{"formula": "Ga2AlPSb2", "sg": "Imm2", "xc": "LAK", "remark": "doubtful: it includes the strain energy of another functional's geometry", "E_f [eV atom⁻¹]": -0.35}
{"formula": "lithium hexafluorotantalate", "sg": "Fm-3m", "case": "constrained to the LiVF6 lattice", "xc": "r2SCAN", "wavenumber of the lowest-lying optical phonon at the Brillouin zone centre (negative if imaginary) [1/cm]": -92.22, "direction-averaged optical dielectric constant": 2.077, "mean long-wavelength refractive index": 1.441, "linear birefringence (e-ray index minus o-ray index)": 0.000}
{"formula": "ikunolite (Bi4S3)", "sg": "R-3m", "xc": "PBEsol", "bulk modulus B0 [GPa]": 43}
{"formula": "ScNb2Zn", "sg": "P4/mmm", "xc": "r2SCAN", "mass per unit volume [g/cc]": 6.852, "average nearest-neighbor distance [angstrom]": 2.808, "unit cell dimension a [angstrom]": 3.970, "unit cell dimension c [angstrom]": 4.553, "average distance from the Zn site to its 12 nearest neighbors [angstrom]": 2.949}
{"formula": "YGe2", "sg": "P6/mmm", "xc": "LDA", "wavenumber of the lowest-lying optical phonon at the Brillouin zone centre (negative if imaginary) [1/cm]": 34.28}
{"formula": "CsSrIrH6", "sg": "F-43m", "xc": "HSE06", "calculated bandgap energy [eV]": 4.25}
{"formula": "MnCoAl4", "sg": "P4/mmm", "xc": "PBEsol+DMFT", "maximum PM-phase persistent d-shell moment [μ_B]": 0.882, "largest instantaneous d-shell moment m_inst [μ_B]": 2.002, "mass enhancement factor": 1.939}
{"formula": "Hf2Ru6B", "sg": "Fm-3m", "xc": "rVV10", "near-Fermi-level density of states (DOS, window half-width ≈ 0.2 eV) [states/eV per atom]": 1.287}
{"formula": "SrZn3Ag2", "sg": "P6/mmm", "case": "constrained to the SrAu3Ag2 lattice", "xc": "PBEsol", "bulk resistivity at room temperature [μΩ cm]": 16.6}
{"formula": "La2AlInO6", "sg": "P2_1/c", "xc": "PBEsol", "me* [mₑ]": 0.58}
{"formula": "Ru3Rh2Al5", "sg": "P2/m", "xc": "PBEsol", "calculated bandgap energy [eV]": 0.00}
{"formula": "hexagonal-diamond germanium", "sg": "P6_3/mmc", "case": "biaxially strained by +2.4% in the (11-20) plane", "xc": "optB88-vdW", "elastic strain energy [meV per atom]": 11.14, "mean in-plane stress (negative in compression) [GPa]": 2.941}